DFT results

| Formula | Symmetry | Theory | Effective hole mass m<sub>h</sub>* along the direction of largest mass [m₀] | Vertical energy spacing from the valence band edge to the next band below [eV] | Smallest splitting between the lowest and next conduction bands near the conduction band minimum [eV] | Smallest separation ΔE<sub>min</sub> to the next band for near-edge hole states [eV] | Energy separation between the CBM and the opposite-spin conduction band edge [eV] | Absolute VBM offset between spin channels [eV] |
|---|---|---|---|---|---|---|---|---|
| CaSc<sub>2</sub>O<sub>4</sub> (calcium scandium oxide) | Fd-3m | r2SCAN | 1.88 | 0.00 | 0.00 | 0.00 | 0.00 | 0.00 |